Task: estimate the HSEsol result for K2PdBr4 (space group P4/mmm).
Answer: formation energy -1.3 eV/atom
In experiments on K2PdBr4 (P4/mmm), the formation enthalpy is -908.8 kJ/mol.

Q: What does r2SCAN meta-GGA give for PaTh2O6 (space group Immm, orthorhombic)?
A: The formation energy is -4.1 eV/atom.